## Al4CO4 (I-4)
HISS results
calculated band gap Eg: 5.38 eV